Simulation summary

Formula  Method  Density [g/cm³]  Cohesive energy [eV/atom]  States at Fermi level [per eV per atom]  experiment
tiemannite (mercury selenide)  r2SCAN meta-GGA  7.86  1.75  0.008  density 8.25 g/cm³ (sphalerite), cohesive energy 80 kcal/mol